DFT results

| formula | symmetry | system | theory | remark | surface energy per unit area [J/m²] |
|---|---|---|---|---|---|
| NiZrGeAs | P4/nmm | (100) surface, 5.6 Å film | DFT (r2SCAN) | - | 1.7 |
| Tl3OAt | P6_3/mmc | (10-10) face, 12.4 Å film | PET-MAD-S 1.6 (machine-learned potential) | - | 0.1 |
| Sn4Rh | I4_1/acd | (001) face, 11.6 Å film | DFT-PBEsol | - | 0.6 |
| Ti2Ga3 | P4/m | (100) surface, 21.7 Å film | DFT (r2SCAN) | - | 1.7 |
| RhCu5 | P4/mmm | (101) surface, 10.0 Å film | r2SCAN+SOC | doubtful: it includes the strain energy of another functional's geometry | 1.8 |
| PtMo2Ti3 | Cmmm | (010) face, 6.6 Å film | DFT (r2SCAN) | - | 2.3 |
| In2AgCa3 | P4/mmm | (110) face, 7.8 Å film | DFT-PBEsol | - | 0.7 |
| Ni6RhZr2 | C2/m | (001) face, 6.0 Å film | DFT-PBEsol | - | 2.5 |
| scandium monoselenide | P-6m2 | (11-20) face, 12.6 Å film | PET-MAD-S 1.6 (machine-learned potential) | - | 1.1 |
| Sn5S6 | C2/m | (010) face, 16.9 Å film | BEEF-vdW | - | 0.5 |
| BiSnAu2 | Pmmn | (100) face, 11.0 Å film | HISS+SOC | doubtful: it includes the strain energy of another functional's geometry | 0.6 |
| AlCo4W | P-3m1 | (10-10) face, 12.0 Å film | EAM (force field) | - | 2.0 |
| Pt2Ir | P-3m1 | (10-10) face, 16.7 Å film | DFT (r2SCAN) | - | 2.1 |
| PdRhBaSb2 | P4/nmm | (100) face, 7.0 Å film | optB88-vdW | doubtful: it includes the strain energy of another functional's geometry | 0.9 |
| Mn4Cr3 | I4/mmm | (001) face, 9.7 Å film | MEAM (force field) | - | 2.1 |
| Ni2Co2GeSi3 | Fmm2 | (110) face, 4.4 Å film | DFT-PBEsol | - | 1.4 |
| RuNb2Si2 | P4/mbm | (100) face, 6.1 Å film | PET-MAD-S 1.6 (machine-learned potential) | - | 2.7 |
| CaCoNi2Ga4 | R-3m | (11-20) surface, 6.0 Å film | hybrid DFT (HSE06) | doubtful: it includes the strain energy of another functional's geometry | 1.3 |
| Ga2Al3O8 | C2/m | (100) surface, 4.5 Å film | r2SCAN+D3(BJ) | - | 1.4 |
| Cu2NiPd | R-3m | (10-10) face, 6.0 Å film | SevenNet-l3i5 (machine-learned potential) | - | 1.6 |
| Ni2MgCa2 | Immm | (100) face, 6.2 Å film | DFT-PBEsol | - | 1.1 |
| In3Au4Sb3 | P3m1 | (11-20) face, 4.6 Å film | DFT (r2SCAN) | doubtful: it includes the strain energy of another functional's geometry | 0.5 |
| Ni2La3Si3 | Cmcm | (110) face, 7.6 Å film | DFT (LDA) | doubtful: it includes the strain energy of another functional's geometry | 1.4 |
| diindium trisulfide | Fddd | (010) face, 10.7 Å film | PET-OMAD-S (machine-learned potential) | - | 0.3 |
| MnMoNbTa | F-43m | (110) face, 8.8 Å film | DFT-PBEsol | - | 3.0 |
| NiLaO3 | R-3c | (11-20) face, 8.1 Å film | PET-OMat-S (machine-learned potential) | - | 1.0 |
| Rb5H3Cl2 | C2/m | (100) face, 12.5 Å film | r2SCAN+D3(BJ)-ATM+SOC | doubtful: it includes the strain energy of another functional's geometry | 0.3 |
| CuNa2CsS2 | I4/mmm | (100) face, 7.4 Å film | SevenNet-0 (machine-learned potential) | doubtful: the cells may differ in a second way, such as a distortion that only some of them made, so their differences needn't come from the stated change | 0.3 |
| AgCuS | Pnma | (100) surface, 15.9 Å film | DFT (r2SCAN) | - | 0.7 |
| Pt2YGe | Pnma | (001) face, 8.3 Å film | MS-PBEl | doubtful: it includes the strain energy of another functional's geometry | 1.4 |
| PtRh2 | I4/mmm | (100) face, 6.8 Å film | hybrid DFT (HSE06) | doubtful: it includes the strain energy of another functional's geometry | 2.3 |
| In5N2AsSb2 | Cm | (010) surface, 6.0 Å film | r2SCAN+SOC | doubtful: it includes the strain energy of another functional's geometry | 0.5 |